Calculated properties

A (001) slab of Bi2Ag4O5 [Pnna] (terminated by Bi2O2 over Ag (out of AgO), O (out of AgO) and 2 O, from the bulk band edges) was studied in HSE, where its ionization potential (IP) equals 5.1 eV. A (001) slab of Sr3Se2S [Immm] (terminated by a half-occupied layer of SrS over Sr, from the bulk band edges) was studied in r2SCAN+rVV10, where its ionization potential (IP) equals 4.6 eV.